DFT results

With transition-state theory with Eckart tunneling on ωB97M-V//ωB97X-D3(BJ), we obtain for the gas-phase reaction MoOCl4 + SiH3OH → MoO(OSiH3)Cl3 + HCl (second reactant: a molecular model of a lone silanol, in its smallest model; surface modeled: silica) (remark: not checked against measurements) a log10 of the rate constant in cm³ molecule⁻¹ s⁻¹ (100 °C, high-pressure limit) of -16.7, a log10 of the rate constant in cm³ molecule⁻¹ s⁻¹ (200 °C, high-pressure limit) of -16.3, a log10 of the rate constant in cm³ molecule⁻¹ s⁻¹ (300 °C, high-pressure limit) of -16.0 and a log10 of the rate constant in cm³ molecule⁻¹ s⁻¹ (400 °C, high-pressure limit) of -15.7.
Calculations on intact adsorbed TiCl4 on hydroxyl-terminated α-Al2O3(0001) at a bridging OH coverage of 15.3 nm⁻² (adsorption density 0.73 nm⁻²) with r2SCAN on r2SCAN+rVV10 geometries yield a shift of the vacuum level by the adsorbate (relative to the adsorbate-free surface) of 1.98 eV.
With optB88-vdW//rev-vdW-DF2, we obtain for the reaction Al(iPr-amd)(CH3)2* → Al(iPr-amd)(CH3)* + CH3* on Al/Co-terminated CoAl(110) (iPr-amd: N,N'-diisopropylacetamidinate) (remark: the same calculation in rev-vdW-DF2 missed its lab check) an activation barrier from the adsorbed reactant of 0.13 eV and an energy of the transition state relative to the gas-phase reactant of -1.28 eV.
Calculations on one H2O molecule in organosilicate glass (SiCOH) with CH2 as a quarter of its bridges (modelled as Si32C16O48H32) with r2SCAN+rVV10 (remark: not checked against measurements; the glass is a bond-switching model) yield a barrier to permeation (highest point of the easiest path through the glass, relative to the free gas, median over 5 cells) of 0.00 eV, a barrier to permeation with zero-point energy (highest point of the easiest path through the glass, relative to the free gas, median over 5 cells) of 0.09 eV, a barrier to diffusion (highest point of the easiest path through the glass, relative to the lowest site, median over 5 cells) of 0.53 eV and a barrier to diffusion with zero-point energy (highest point of the easiest path through the glass, relative to the lowest site, median over 5 cells) of 0.53 eV.